Calculated properties

- monoclinic Cu2PdSi (space group No. 15), without spin polarization: r2SCAN meta-GGA density 8.57 g cm⁻³, crystal binding energy relative to isolated atoms 4.40 eV atom⁻¹, electronic DOS g(EF) 0.285 per eV per atom
- orthorhombic TaSn (space group No. 47): r2SCAN meta-GGA volume per atom 20.4 Å^3/atom
- rhombohedral Ba3Sb2O8 (space group No. 166): HSE06 hybrid DFT ΔHf -2.16 eV atom⁻¹
- Cu4O3 (space group I41/amd): r2SCAN+U spin-spiral energy gain over the lowest collinear state 0.0 meV per magnetic atom, turn angle per unit length of the magnetic spiral 0 ° per nm, angle away from parallel or antiparallel alignment for the spiral's nearest rotating spins 0.00 degrees
- tetragonal Y2HfSi (space group No. 129): r2SCAN meta-GGA (remark: the magnetic order is undecided) max. atomic moment 0.16 μB, magnetization 0.00 T, modulus of the electron spin polarization P(EF) 0.00 %, min(E_non-FM) − EFM -2 meV per magnetic atom
- orthorhombic MnTaNb2S6 (space group No. 63): r2SCAN+rVV10 density 5.64 g cm⁻³, E_compound − E_competing phases 38 meV per atom, crystal binding energy relative to isolated atoms 5.67 eV atom⁻¹, electronic DOS g(EF) 0.32 per eV per atom
- triclinic MgB3N3Se (space group No. 2): r2SCAN meta-GGA volume per atom 14.2 Å^3/atom
- Li2VMo3N6 (space group P63/mcm), double counting: following, bands: r2scan, kelvin: 600: r2SCAN+DMFT at 600 K, paramagnetic DMFT spectral gap in the paramagnetic state 0.0 eV, largest dynamically screened local magnetic moment along a single axis in the paramagnetic phase (DMFT) 0.90 μB, highest DMFT-calculated instantaneous local moment along the quantization axis 1.72 μB